r²SCAN gives Sc5N4P (R-3m) (+4.5% biaxial strain in the (11-20) plane) an electronic density of states near the Fermi level (within about 0.2 eV) of 0.156 states/eV per atom.

RPBE predicts that NbAs (P-6m2) has an electronic density of states near the Fermi level (within about 0.2 eV) of 0.195 states/eV per atom.

LDA predicts that WMo2VSe8 (P-6m2) (remark: doubtful: it includes the strain energy of another functional's geometry) has an E_f of -0.69 eV per atom.

RPBE gives lacunar spinel V4GeS8 (remark: doubtful: it includes the strain energy of another functional's geometry) an E_f of -0.76 eV per atom.

r²SCAN gives Ta3AlC2 (P63/mmc) (-2.25% uniaxial strain along [0001]) a unit cell dimension a of 3.107 Å, a unit cell dimension c of 18.78 Å, a volumetric mass density of 12.56 g/cm3, an average nearest-neighbor distance of 2.292 Å, a minimum distance from Al to its nearest neighbors of 2.804 Å and a maximum distance from Al to its first-shell neighbors of 3.107 Å. In experiments on unstrained Ta3AlC2 (P63/mmc), a = 3.09, c = 19.16 Å and the density is 12.2 g/cm³ (theoretical density from lattice parameters).

PBEsol predicts that NbGe (Fm-3m) has a B0 of 156 GPa.

PBE gives LiH2OCl (Cmcm) (+1.5% biaxial strain in the (100) plane, other dimensions held) a CBM effective mass of 0.48 mₑ.

PBE+D3(BJ) gives AuCu3O8 (Amm2) (at 4 GPa) a maximum distance from O to its first-shell neighbors of 2.040 Å and a relative volume change of -6.880 %.

optB88-vdW gives ZrHfGe2Si2 (C2) an E_f of -0.41 eV per atom.

PBE predicts that LiLaVO4 (P4/nmm) (spins ferromagnetic) has a volume per atom of 12.0 Å^3/atom.

PW91 predicts that MoWO6 (P4/mmm) has a computed E_gap of 0.24 eV.

LDA predicts that La2MnAlO6 (C2/m) (remark: doubtful: it includes the strain energy of another functional's geometry) has an E_f of -3.26 eV per atom.